tetragonal LaRuNAs in #129, neutral vacancy on the nitrogen sublattice, 32-atom cell, chemical potentials of the pure elements | HSE06 (remark: doubtful: it includes the strain energy of another functional's geometry) | formation energy: 1.1 eV
tetragonal Y2Pt3AgGe4 in #115, neutral vacancy on the platinum sublattice (4-fold site), 30-atom cell, chemical potentials of the pure elements | rMS-RPBEl (remark: doubtful: it includes the strain energy of another functional's geometry) | formation energy: 2.0 eV
B20 TcSi, neutral vacancy on the silicon sublattice, 32-atom host supercell, Tc-rich regime | PET-MAD-S 1.6 (machine-learned potential) | formation energy: 1.7 eV
orthorhombic Y3GeTe2 in #71, neutral vacancy on the tellurium sublattice, 30-atom cell, chemical potentials of the pure elements | PBEsol | formation energy: 3.7 eV
monoclinic InGa2AsSb2 in #6, neutral vacancy on the gallium sublattice (site 1 of 4), 24-atom cell, chemical potentials of the pure elements | r2SCAN | formation energy: 2.2 eV
CaPt7Sb2P2 in I4/mmm, neutral Sb vacancy, 24-atom cell, from the pure elements | r2SCAN+SOC (remark: doubtful: it includes the strain energy of another functional's geometry) | formation energy: 2.4 eV
trigonal BaIrGaO6 in #149, neutral vacancy on the oxygen sublattice, 27-atom cell, chemical potentials of the pure elements | HSE06 (remark: doubtful: it includes the strain energy of another functional's geometry) | formation energy: 0.2 eV
tetragonal BaNi4Au8 in #139, neutral oxygen interstitial, 26-atom cell, chemical potentials of the pure elements | HSE06 (remark: doubtful: it includes the strain energy of another functional's geometry) | formation energy: 0.5 eV
tetragonal Ca8Y in #139, neutral oxygen interstitial, 27-atom host supercell, Ca-rich regime | HSE06 (remark: doubtful: it includes the strain energy of another functional's geometry) | formation energy: -5.4 eV
MgSc2Br6 in C2/m, neutral Sc interstitial, 27-atom cell, from the pure elements | PET-OMAD-S (machine-learned potential) (remark: doubtful: it includes the strain energy of another functional's geometry) | formation energy: 1.6 eV
monoclinic In2GaP2As in #6, neutral vacancy on the phosphorus sublattice (site 2 of 4), 24-atom cell, chemical potentials of the pure elements | HSE06 (remark: doubtful: it includes the strain energy of another functional's geometry) | formation energy: 2.9 eV
TaSn2Se6, neutral selenium on the tin site in a sheet, 27-atom cell, chemical potentials of the pure elements | r2SCAN+SOC (remark: doubtful: it includes the strain energy of another functional's geometry) | formation energy: 2.0 eV
hexagonal BaCaGa2Si2 in #194, neutral vacancy on the calcium sublattice, 36-atom cell, chemical potentials of the pure elements | LDA (remark: doubtful: it includes the strain energy of another functional's geometry) | formation energy: 2.9 eV
triclinic H2CuFe2As2O10 in #2, neutral copper interstitial, 34-atom cell, chemical potentials of the pure elements | r2SCAN (remark: not the ground state; doubtful) | formation energy: 0.7 eV
trigonal BaInTeO6 in #149, neutral vacancy on the oxygen sublattice, 27-atom cell, chemical potentials of the pure elements | optPBE-vdW | formation energy: -0.4 eV
tetragonal Al3BN2P2 in #115, neutral vacancy on the boron sublattice, 64-atom cell, chemical potentials of the pure elements | TM (remark: doubtful: it includes the strain energy of another functional's geometry) | formation energy: 2.1 eV
trigonal Ba3YNb2O9 in #164, neutral vacancy on the barium sublattice (site 2 of 2), 30-atom cell, chemical potentials of the pure elements | SOGGA (remark: doubtful: it includes the strain energy of another functional's geometry) | formation energy: 3.1 eV
hexagonal Sc2S in #186, neutral nitrogen interstitial, 24-atom host supercell, Sc-rich regime | r2SCAN | formation energy: -4.1 eV
rhombohedral Na2AgSbCl6 in #146, neutral vacancy on the sodium sublattice (site 1 of 2), 40-atom cell, chemical potentials of the pure elements | mBEEF (remark: doubtful: it includes the strain energy of another functional's geometry) | formation energy: 4.0 eV
gamma-brass Cu9Al4, neutral vacancy on the aluminum sublattice (11-fold site), 52-atom host supercell, Al-rich regime | PBEsol (remark: doubtful) | formation energy: 2.4 eV
orthorhombic Ba3ZrTi2O9 in #38, neutral zirconium interstitial, 30-atom cell, chemical potentials of the pure elements | MS-B86bl (remark: doubtful: it includes the strain energy of another functional's geometry) | formation energy: 6.4 eV
monoclinic TaSi2C3 in #8, neutral vacancy on the silicon sublattice (site 2 of 4), 36-atom cell, chemical potentials of the pure elements | PET-OMat-S (machine-learned potential) | formation energy: 2.9 eV
monoclinic TaIrO4 in #12, neutral vacancy on the tantalum sublattice, 48-atom cell, chemical potentials of the pure elements | TM (remark: doubtful: it includes the strain energy of another functional's geometry) | formation energy: 9.5 eV
trigonal Zn8S3Se3Te2 in #156, neutral selenium on the tellurium site (site 1 of 2), 48-atom cell, chemical potentials of the pure elements | LDA (remark: doubtful: it includes the strain energy of another functional's geometry) | formation energy: -0.6 eV
monoclinic YNi11Si in #12, neutral vacancy on the nickel sublattice (next to 8 Ni and 2 Si), 26-atom cell, chemical potentials of the pure elements | HSE06 (remark: doubtful: it includes the strain energy of another functional's geometry) | formation energy: 1.2 eV
rhombohedral Ga4Al2PAs5 in #146, neutral vacancy on the aluminum sublattice (site 2 of 2), 48-atom cell, chemical potentials of the pure elements | TM (remark: doubtful: it includes the strain energy of another functional's geometry) | formation energy: 3.7 eV
orthorhombic CdHgZn2Te4 in #38, neutral vacancy on the tellurium sublattice (next to 1 Cd, 1 Hg and 2 Zn), 32-atom cell, chemical potentials of the pure elements | MS1 (remark: doubtful: it includes the strain energy of another functional's geometry) | formation energy: 2.0 eV
triclinic Ti4Mo in #2, neutral vacancy on the titanium sublattice (next to 4 Mo and 10 Ti), 30-atom host supercell, Ti-rich regime | PBEsol | formation energy: 0.6 eV
monoclinic CdZnIn4O8 in #12, neutral oxygen interstitial, 28-atom cell, chemical potentials of the pure elements | HSE06 (remark: doubtful: it includes the strain energy of another functional's geometry) | formation energy: 1.7 eV
BaSrFeO4 in Cmcm, neutral F interstitial, 28-atom cell, from the pure elements | r2SCAN (remark: doubtful: the cells may differ in a second way, such as a distortion that only some of them made, so their differences needn't come from the stated change) | formation energy: -2.1 eV
TaSiC2 in R3m, neutral Ta vacancy, 28-atom cell, from the pure elements | PBEsol | formation energy: 3.8 eV
orthorhombic Mg2Au in #62, neutral vacancy on the magnesium sublattice (site 1 of 2), 24-atom host supercell, Mg-rich regime | MACE-MPA-0 (machine-learned potential) | formation energy: 1.1 eV